Computed values

With r²SCAN+D3(BJ), we obtain for S_Se^× (site 1 of 5) in Ga4In4S3Se5 (#156) (calculated in a cell of 48 atoms) a mean outward shift of the defect site's first shell of neighbours of -0.039 Å and a largest shift of a host atom of 0.042 Å.
With r²SCAN, we obtain for v_C^× (site 4 of 8) in MoTa4Si3C8 (#156) (calculated in a cell of 48 atoms) a mean outward shift of the defect site's first shell of neighbours of -0.131 Å and a largest shift of a host atom of 0.152 Å.
Calculations on v_As^× (site 5 of 8) in indium gallium arsenide (In5Ga3As8) (#6) (calculated in a cell of 32 atoms) with r²SCAN yield a mean outward shift of the defect site's first shell of neighbours of -0.153 Å and a largest shift of a host atom of 0.556 Å.
Calculations on v_Te^× (site 3 of 3) in Cu2GeTe3 (#43) (calculated in a cell of 24 atoms) with r²SCAN yield a mean outward shift of the defect site's first shell of neighbours of 0.052 Å and a largest shift of a host atom of 0.578 Å.